With DFT-r2SCAN, we obtain for Th₂CoOsSi₂ (Imm2) a magnetic moment per atom of 0.14 μ_B/atom.
Calculations on MoTc₃Al₂B₄ (Amm2) with DFT-HSE06 yield a max. atomic moment of 0.16 μB and a saturation magnetic polarisation J_s of 0.03 T.
Calculations on Pb2LuSbO6 (C2/c) with DFT-r2SCAN yield a mass per unit volume of 9.50 g/cc, a decomposition energy (negative if stable) of 17 meV/atom and a cohesive energy of 5.02 eV per atom.
Calculations on RbLa₂CuTeSe₃ (Cmcm) (element: Rb) with DFT-PBEsol yield a PBEsol frequency of the softest mode among q = 0 optical phonons and cell-doubling phonons of 19 cm^-1.
Calculations on LaBiMoO₆ (Pcca) with DFT-r2SCAN yield a magnetic moment per atom of 0.00 μ_B/atom.
Calculations on HfTiRu₂ (R-3m) with DFT-r2SCAN yield a V/N of 15.7 Å^3/atom.
With DFT-r2SCAN, we obtain for AgTe₂ (Pnnm) a magnetic moment per atom of 0.00 μ_B/atom.
With DFT-HSE06, we obtain for ZnSiN2 (Pmc21) a magnetic moment per atom of 0.00 μ_B/atom.